Crystal	Symmetry	Method	Density [g/cm³]	Cohesive energy [eV/atom]	States at Fermi level [per eV per atom]
Ni₄Cu₂₀Be₂₂PbSn	P4mm, no. 99	DFT (r2SCAN)	6.76	4.01	0.30